First-principles data

DFT (r2SCAN) run on Y₂MgGe₂ in #127, neutral Mg-site vacancy, μ_Mg at the Mg-rich limit finished: formation energy = 1.9 eV
DFT (r2SCAN) run on Ta₃Zn₂N in #213, neutral Zn-site vacancy, μ_Zn at the Zn-rich limit finished: formation energy = 3.0 eV
DFT (r2SCAN) run on Sr2Ti7O16 in R-3, neutral Sr vacancy, Sr-rich finished: formation energy = 7.1 eV
r2SCAN+rVV10 run on simple cubic Bi in Pm-3m, neutral Bi vacancy, Bi-rich finished: formation energy = 0.8 eV; vs measured: Bi (rhombohedral, R-3m): vacancy formation energy = 0.35 eV
DFT (r2SCAN) run on Ba3V4O13 in C2/c, neutral V vacancy, site 8f at 0.09 0.19 -0.0, V-rich finished: formation energy = 11.2 eV
DFT (r2SCAN) run on Co3GaAl2 in P4/mmm, neutral Co vacancy, site 2g at 0 0 0.33, Co-rich finished: formation energy = 0.8 eV
DFT (r2SCAN) run on TiPdGe in #189, neutral Pd-site vacancy, μ_Pd at the Pd-rich limit finished: formation energy = 1.6 eV
DFT (r2SCAN) run on Ca₃Cu₂Al₇ in #166, neutral Cu-site vacancy, μ_Cu at the Cu-rich limit finished: formation energy = 0.9 eV
DFT (r2SCAN) run on SrP₂ in #14, neutral P-site vacancy, Wyckoff position 4e at (0.29, 0.63, 0.93), P-rich limit finished: formation energy = 1.4 eV
DFT (r2SCAN) run on Ni₃Sn₄ in #12, neutral Sn-site vacancy, 4i site at (0.17, 0, 0.81), Sn-rich conditions finished: formation energy = 1.7 eV
DFT (r2SCAN) run on tetragonal Ta in #113, neutral monovacancy, 8f site at (0.07, 0.76, 0.25), Ta-rich conditions finished: formation energy = 3.3 eV; vs measured: Ta (bcc, Im-3m): vacancy formation energy = 3.1 eV (quenched resistivity)
r2SCAN+U run on β-BiFeO3 in Pnma, neutral Fe vacancy, Fe-rich (remark: Another defect let the crystal relax to a form that is 4 meV per atom lower, so the crystal is unstable at 0 K) finished: formation energy = 5.8 eV
DFT (r2SCAN) run on CoFeRh₄S₈ in #216, neutral S-site vacancy, Wyckoff position 16e at (0.39, 0.39, 0.39), S-rich limit finished: formation energy = 2.9 eV
DFT (r2SCAN) run on beta-TaON in #14, neutral Ta-site vacancy, μ_Ta at the Ta-rich limit finished: formation energy = 11.2 eV
r2SCAN+rVV10 run on CuSiO₃ in #51, neutral Si-site vacancy, μ_Si at the Si-rich limit finished: formation energy = 11.0 eV
DFT (r2SCAN) run on eta carbide (Fe₂C), neutral Fe-site vacancy, μ_Fe at the Fe-rich limit finished: formation energy = 1.6 eV